GGA-PBEsol predicts that trinickel silicide (Pm3̄m) (L1₂ structure, shear on (111) along [112̄], all other stresses relaxed) has a true shear stress (at 1.4% shear strain) of 1.36 GPa and a true shear stress (at 3.5% shear strain) of 3.24 GPa.